First-principles data

Q: What does r²SCAN+rVV10//rev-vdW-DF2 give for the reaction H2* + Cl* → HCl* + H* on Ni-terminated δ-Ni2Si(100) (axes b < a < c) precovered with 5.7 Cl per nm² (1.05 nm² cell) (remark: the same calculation in rev-vdW-DF2 missed its lab check on clean surfaces' barriers)?
A: The activation barrier from the separately adsorbed reactants is 1.20 eV.

Q: What does r²SCAN on r²SCAN+rVV10 geometries give for intact adsorbed CF3COOH on HfO₂(1̄11) (monoclinic, clean surface) (coverage 0.76 per nm²) (remark: at best metastable, as a reacted form is lower; a bond of the surface opens)?
A: The shift of the vacuum level by the adsorbate (relative to the adsorbate-free surface) is 0.44 eV.

Task: estimate the r²SCAN ΔSCF on HSE06 geometries result for a Hf atom (bonded to 7 O at 2.04 to 2.48 Å; 4.6 Å from the defect's centre; 1.2 Å into the monoclinic HfO2 from the interface) at interstitial H (charge +1; 0.6 Å into the amorphous SiO2 from the interface) in a stack of monoclinic HfO₂(001)/amorphous SiO₂ stack (remark: atoms' shifts narrowly missed their lab check; one small model of the interface; the frozen core made Hf's shifts 21% too large in test molecules).
Answer: core-level Hf 4f binding-energy shift (relative to the mean line inside the monoclinic HfO2 without the defect) 0.82 eV

Task: estimate the PBEsol on rescaled r²SCAN geometries result for an excess boron atom in a-TiSi (mean over cells, without zero-point energy) (remark: not checked against measurements; the chain of hops may not join up in DFT; for H in metallic glasses such barriers are mostly above the measured ones; a learned potential made the glass).
Answer: activation energy of permeation (per atom, from α-rhombohedral B) 1.38 eV and activation energy of diffusion 2.17 eV

Task: estimate the HSE06 ΔSCF on r²SCAN geometries result for the amorphous phase of In-Ga-Zn-O with 1:1:2 cation stoichiometry (defect-free, quenched sample 8) (remark: such values missed their lab check; a learned potential made the glass).
Answer: change in the mean binding-energy difference O 1s less In 3d (relative to crystalline In2O3) 0.07 eV, change in the mean binding-energy difference O 1s less Ga 2p (relative to crystalline β-Ga2O3) -0.35 eV and change in the mean binding-energy difference O 1s less Zn 2p (relative to crystalline ZnO) -0.49 eV

Task: estimate the RPBE result for interstitial B at the coincident interface between NiSi₂(111) with Si termination and TiN(111) with N termination (one solute atom per 0.88 nm², matched at 7:12 surface cells, rotated by 10.9°, TiN strained by -2.8% and -2.8%) (remark: not checked against measurements; an idealized interface, with no sites tried inside the TiN).
Answer: segregation energy from an interstitial site in bulk NiSi2 (negative if bound) (most stable site) -3.19 eV

Q: What does r²SCAN+rVV10 give for a wurtzite Al₀.₆₇Sc₀.₃₃N(0001) film sandwiched between two W(110) electrodes under short-circuit boundary conditions (8 cation planes thick, ordered alloy with zigzag chains of the rarer cation, bcc W strained to fit the film, abrupt single-domain model, with 1/3 N removed for each outermost cation at its top interface, polarized away from the top interface, at the interface that the polarization points toward) (remark: not checked against measurements)?
A: The areal density of contacts from the film's Sc to the electrode's W is 16.9 per nm², the shortest length of contacts from the film's Sc to the electrode's W is 2.80 Å and the mean length of contacts from the film's Sc to the electrode's W is 3.48 Å.

Task: estimate the PBEsol at r²SCAN's lattice result for the silicon-carbon pair (Si_{Al}–C_{O}) in α-aluminium oxide (charge 0, C1 symmetry).
Answer: bond length C-Si (at the defect) 1.792 Å

Q: What does DFT-PBEsol give for the band of the bend of CH bonded to two C and Hf (mixed with the C-C stretch of CH bonded to two C and Hf; the highest in wavenumber of 6 such; 4 modes per cell) at the reacting site before the step O-Hf(C5H5)2Cl* + H2O → O-Hf(C5H5)2(OH)* + HCl (earlier: HfCp2Cl2 binds at O-H and loses Cl as HCl) on (101)-oriented alpha-cristobalite SiO₂ with 4.9 Q3 Si-OH surface sites per nm² (1.6 nm² cell) (remark: not checked against measurements)?
A: The infrared intensity (per cell, field normal to the surface) is 3.3 km/mol.

Task: estimate the HISS result for interstitial H near the interface of pseudomorphic In0.5Ga0.5As on InP(001) (1.1 Å into the InP from interface 1, bonded to 1 P at charge +1, bonded to 2 In at charge -1) (remark: one site in one model; shallow levels aren't counted; its depth differs with its charge).
Answer: stable charge across the gap of In0.5Ga0.5As 1 e

Q: What does HSE06 on r²SCAN geometries give for an In atom (bonded to 6 O; 3.73 Å from the defect) at an O vacancy holding one H (charge +1; as H on metal; the missing O was bonded to 4 In; nearest metals In at 2.0 Å, In at 2.3 Å, In at 2.4 Å, In at 2.5 Å and In at 3.3 Å) in amorphous In-Ga-O with In:Ga = 2:1 (remark: such values missed their lab check, which had only other elements; a learned potential made the glass; includes a lasting rearrangement of the glass)?
A: The quadrupole coupling C_Q of ¹¹⁵In is 143 MHz.

Task: estimate the PBEsol + Kubo-Greenwood result for randomly placed Hf atoms on W sites in W [Im-3m] (3.0 per 100 lattice sites, atoms at rest, averaged over directions) (remark: the extrapolation to zero broadening is over 20% unsure; spin-orbit coupling, which is left out, would probably raise it).
Answer: residual resistivity 3.9 μΩ cm and residual resistivity per defect concentration 1.3 μΩ cm per % of sites